Simulation summary

The (100) surface of FeB-type HfSi [Pnma] (10.3 Å film) was studied in DFT-PBE, where its surface energy equals 2.43 J/m².

nickel monoaluminide [R-3m] was studied in DFT-PBE, where its density of states within about 0.4 eV of the Fermi level equals 0.498 states/eV per atom.

A neutral Ge-on-Si antisite defect (next to 2 Ge and 2 Sn) in SnGeSi4 [P21] (24 atoms per supercell, pure elements as reference) was studied in SevenNet-0 (machine-learned potential), where its defect formation energy equals -0.09 eV.

Within DFT-PBE, magnesia [Fm-3m] is found to have a theoretical band gap of 4.24 eV. Experimentally, it has a band gap of 7.8 eV (direct).